Computed values

Task: estimate the transition-state theory on optB88-vdW//r2SCAN+rVV10 result for the reaction N-H* + RuO4 → N-RuO3(OH)* on amorphous Si3N4 with 4.3 F and 4.3 NH per nm² (1.16 nm² cell, gas at 10 Pa) (remark: r2SCAN+rVV10 missed its lab check on sticking probabilities; a lower path may exist; a structure isn't fully relaxed; its edge-sharing tetrahedra may be unusually reactive; one patch of a glass that a learned potential made; the product can fall back, so it assumes a further step that takes 1 s; the slab has a lower form; with estimated vibrations).
Answer: base-10 logarithm of the per-site net rate in s⁻¹ at 150 °C, assuming no competing reactions -20.7, base-10 logarithm of the per-site net rate in s⁻¹ at 250 °C, assuming no competing reactions -19.3, base-10 logarithm of the per-site net rate in s⁻¹ at 350 °C, assuming no competing reactions -18.3 and base-10 logarithm of the per-site net rate in s⁻¹ at 450 °C, assuming no competing reactions -17.6

Task: estimate the transition-state theory on ωB97M-V//r2SCAN+rVV10 result for the reaction O-H* + MoO2Cl2 → O-MoO2Cl* + HCl at a full inhibitor layer of chlorotrimethylsilane (bound by SiMe3Cl + H* → SiC3H9* + HCl; 2.7 per nm²) on a-Al2O3 slab with 7.2 surface OH per nm² (at a gas pressure of 10 Pa, in a 1.11 nm² simulation cell) (remark: not checked against measurements; one patch of a glass that a learned potential made; the slab has a lower form; with estimated vibrations).
Answer: base-10 logarithm of the per-site net rate in s⁻¹ at 250 °C, assuming no competing reactions -2.8, base-10 logarithm of the per-site net rate in s⁻¹ at 400 °C, assuming no competing reactions -2.5 and base-10 logarithm of the per-site net rate in s⁻¹ at 550 °C, assuming no competing reactions -2.2

Q: What does transition-state theory on rev-vdW-DF2//r2SCAN+rVV10 give for the reaction O-[C3H9Si]* + Ru(EtCp)(NC4H4) → O-Ru(NC4H4)* + [C3H9Si]EtCp (Ru(EtCp)(NC4H4) = (ethylcyclopentadienyl)(pyrrolyl)ruthenium) at a full inhibitor layer of (dimethylamino)trimethylsilane (bound by SiMe3(NMe2) + H* → SiC3H9* + C2H7N; 0.7 per nm²) on methylated a-SiO2 slab modeling SiOCH, bearing 2.8 Si-CH3 groups and 1.4 OH groups per nm² (at a gas pressure of 10 Pa, in a 1.45 nm² simulation cell) (remark: not checked against measurements; a higher saddle may lie on the way; from a constrained structure, not a true saddle; one patch of a glass that a learned potential made; the slab may have a lower form; with estimated vibrations)?
A: The base-10 logarithm of the per-site net rate in s⁻¹ at 150 °C, assuming no competing reactions is -49.0, the base-10 logarithm of the per-site net rate in s⁻¹ at 250 °C, assuming no competing reactions is -40.0 and the base-10 logarithm of the per-site net rate in s⁻¹ at 350 °C, assuming no competing reactions is -33.9.

Q: What does transition-state theory on optB88-vdW//r2SCAN+rVV10 give for the reaction Hf(NMe2)4 → Hf(NMe2)3* + NMe2* (Hf(NMe2)4 = tetrakis(dimethylamido)hafnium) at a full inhibitor layer of butylamine (bound by BuNH2 → C4H10N* + ½ H2; 6.1 per nm²) on bare copper(111) (at a gas pressure of 10 Pa, in a 1.48 nm² simulation cell) (remark: not checked against measurements; a surface atom is drawn up, over an unknown barrier; from a constrained structure, not a true saddle; its electronic state is in doubt; the final products' energy is unknown; with estimated vibrations)?
A: The base-10 logarithm of the per-site net rate in s⁻¹ at 150 °C, assuming no competing reactions is -41.4, the base-10 logarithm of the per-site net rate in s⁻¹ at 250 °C, assuming no competing reactions is -34.6 and the base-10 logarithm of the per-site net rate in s⁻¹ at 350 °C, assuming no competing reactions is -29.8.

Task: estimate the transition-state theory on optB88-vdW//r2SCAN+rVV10 result for the reaction [C5H4N]* + Ru(tmm)(CO)3 → [C5H4N]Ru(tmm)(CO)2* + CO (Ru(tmm)(CO)3 = tricarbonyl(trimethylenemethane)ruthenium) at a full inhibitor layer of pyridine (bound by pyridine → C5H4N* + ½ H2; 4.7 per nm²) on bare tungsten(110) (at a gas pressure of 10 Pa, in a 1.48 nm² simulation cell) (remark: not checked against measurements; from a constrained structure, not a true saddle; other bonds change too; the final products' energy is unknown; with estimated vibrations).
Answer: base-10 logarithm of the per-site net rate in s⁻¹ at 150 °C, assuming no competing reactions -34.1, base-10 logarithm of the per-site net rate in s⁻¹ at 250 °C, assuming no competing reactions -28.2 and base-10 logarithm of the per-site net rate in s⁻¹ at 350 °C, assuming no competing reactions -24.2

Task: estimate the transition-state theory on optB88-vdW//r2SCAN+rVV10 result for the reaction [C2H5S]* + HfCp(NMe2)3 → NMe2* + [C2H5S]Hf(C5H5)(NMe2)2 (HfCp(NMe2)3 = (cyclopentadienyl)tris(dimethylamido)hafnium) at a full inhibitor layer of diethyl sulfide (bound by Et2S → C2H5S* + C2H5*; 2.5 per nm²) on bare ruthenium(0001) (at a gas pressure of 10 Pa, in a 1.57 nm² simulation cell) (remark: not checked against measurements; with estimated vibrations).
Answer: base-10 logarithm of the per-site net rate in s⁻¹ at 150 °C, assuming no competing reactions -28.2, base-10 logarithm of the per-site net rate in s⁻¹ at 250 °C, assuming no competing reactions -24.2 and base-10 logarithm of the per-site net rate in s⁻¹ at 350 °C, assuming no competing reactions -21.4

Q: What does transition-state theory on r2SCAN+rVV10 give for the reaction C5H9O2* + H* → tBuCOOH at a full inhibitor layer of pivalic acid (bound by tBuCOOH + OH* → C5H9O2* + H2O; 3.3 per nm²) on a-HfO2 slab with 6.7 surface OH per nm² (supercell area of 1.19 nm²) (remark: this method missed its lab check on layers' densities and losses; from a constrained structure, not a true saddle; one patch of a glass that a learned potential made; with estimated vibrations)?
A: The base-10 logarithm of the per-site net rate in s⁻¹ at 150 °C, assuming no competing reactions is -10.3, the base-10 logarithm of the per-site net rate in s⁻¹ at 250 °C, assuming no competing reactions is -4.7, the base-10 logarithm of the per-site net rate in s⁻¹ at 350 °C, assuming no competing reactions is -1.0 and the base-10 logarithm of the per-site net rate in s⁻¹ at 450 °C, assuming no competing reactions is 1.7.

Q: What does transition-state theory on optB88-vdW//r2SCAN+rVV10 give for the reaction O-H* + Ru(tmm)(CO)3 → O-Ru(CO)3(tmm·H)* (Ru(tmm)(CO)3 = tricarbonyl(trimethylenemethane)ruthenium) at a full inhibitor layer of aniline (bound by aniline + OH* → C6H6N* + H2O; 2.7 per nm²) on a-TiO2 slab with 4.1 surface OH per nm² (at a gas pressure of 10 Pa, in a 1.46 nm² simulation cell) (remark: not checked against measurements; an unconfirmed saddle; one patch of a glass that a learned potential made; other bonds change too; with estimated vibrations)?
A: The base-10 logarithm of the per-site net rate in s⁻¹ at 150 °C, assuming no competing reactions is -5.9, the base-10 logarithm of the per-site net rate in s⁻¹ at 250 °C, assuming no competing reactions is -5.0 and the base-10 logarithm of the per-site net rate in s⁻¹ at 350 °C, assuming no competing reactions is -4.4.

Task: estimate the transition-state theory on rev-vdW-DF2//r2SCAN+rVV10 result for the reaction Mo(MeCp)(CO)2(NO) → Mo(MeCp)(CO)2(NO)* (between the inhibitors; Mo(MeCp)(CO)2(NO) = dicarbonyl(methylcyclopentadienyl)(nitrosyl)molybdenum) at a full inhibitor layer of bis(dimethylamino)dimethylsilane (bound by SiMe2(NMe2)2 → SiC4H12N* + C2H6N*; 1.1 per nm²) on TiN (100), bare (at a gas pressure of 10 Pa, in a 1.78 nm² simulation cell) (remark: not checked against measurements; from a constrained structure, not a true saddle; its electronic state is in doubt; the top may be a constrained point on the way into the layer; with estimated vibrations).
Answer: base-10 logarithm of the per-site net rate in s⁻¹ at 150 °C, assuming no competing reactions -3.1, base-10 logarithm of the per-site net rate in s⁻¹ at 250 °C, assuming no competing reactions -3.1 and base-10 logarithm of the per-site net rate in s⁻¹ at 350 °C, assuming no competing reactions -4.0

Task: estimate the transition-state theory on ωB97M-V//r2SCAN+rVV10 result for the reaction O-H* + MoO2(acac)2 → O-MoO(OH)(acac)2* (MoO2(acac)2 = bis(acetylacetonato)dioxomolybdenum) on a-Ta2O5 slab with 4.7 surface OH per nm² (at a gas pressure of 10 Pa, in a 1.27 nm² simulation cell) (remark: r2SCAN+rVV10 missed its lab check on sticking probabilities; one patch of a glass that a learned potential made; the product can fall back, so it assumes a further step that takes 1 s; the slab has a lower form; with estimated vibrations).
Answer: base-10 logarithm of the per-site net rate in s⁻¹ at 150 °C, assuming no competing reactions -13.0, base-10 logarithm of the per-site net rate in s⁻¹ at 250 °C, assuming no competing reactions -10.9, base-10 logarithm of the per-site net rate in s⁻¹ at 350 °C, assuming no competing reactions -11.7 and base-10 logarithm of the per-site net rate in s⁻¹ at 450 °C, assuming no competing reactions -12.6